Calculated properties

Calculations on UAg2Ge2 in I4/mmm, tetragonal with r2SCAN yield a mean atomic volume of 20.0 Å³/atom. Calculations on TaCoP in Pnma, orthorhombic with BEEF-vdW (remark: doubtful: it includes the strain energy of another functional's geometry) yield a ΔH_f of -0.79 eV per atom. Experiment gives unstrained Fe3O4 (cubic, Fd-3m) a saturation moment per atom of 0.571 μB. Calculations on magnetite (Fe3O4) (+2% uniaxial strain along [110]) with PBEsol yield a magnetic moment of 0.57 μB per atom. With PBEsol, we obtain for Cr2FeGa in F-43m (remark: doubtful) an incompressibility of 207 GPa.